Computed values

* Ba11Si2As8 (Iba2), temperature: 300: Boltzmann equation in PET-MAD, on a structure that the potential relaxed and DFT didn't wave-like tunneling fraction of κL at 300 K from the Boltzmann transport equation with a machine learning potential 50.04 %, fractional four-phonon scattering rate Γ4/Γ_tot of heat-carrying phonons at 300 K from the Boltzmann transport equation (BTE) using an ML interatomic potential 9.9 %, MLIP-BTE mean free path Λ50 at 50% thermal conductivity accumulation at 300 K 18.0 nm, a-axis lattice thermal conductivity at 300 K (BTE, machine-learned potential) 0.39 W m-1 K-1, bb component of the lattice thermal conductivity tensor at 300 K (BTE with MLIP force constants) 0.37 W m-1 K-1, κL along c at 300 K (MLIP-BTE) 0.35 W m-1 K-1
* LiNi2Si (Fm-3m), spin-orbit: if heavy: phonons alone in r²SCAN, at 300 K phonon-limited electrical resistivity at 300 K 6.22 micro-ohm cm, r2SCAN electron mean free path at 300 K, including any spin-orbit correction 13.9 nm
* orthorhombic Pd₁₂P₂H₅ (Pmm2): DFT-r2SCAN average volume per atom 11.7 Å³ per atom
* cubic Y2O3 (Ia-3), temperature: 300: Boltzmann equation in the hybrid HSE06 average lattice thermal conductivity at 300 K from the Boltzmann transport equation (HSE06) 12.95 W m-1 K-1, phonon thermal conductivity κph at 300 K in the direction of poorest heat conduction, calculated with HSE06 12.9 W m-1 K-1, HSE06 Boltzmann-transport lattice thermal conductivity anisotropy (highest/lowest direction) at 300 K 1.00, avg. phonon linewidth/frequency (300 K, BTE, HSE06) 1.40 %, fractional contribution of the wave-like channel to κph at T = 300 K (BTE, HSE06 force constants) 7.00 % [measured: thermal conductivity = 14 W/(m K) (cubic, polycrystal, 300 K)]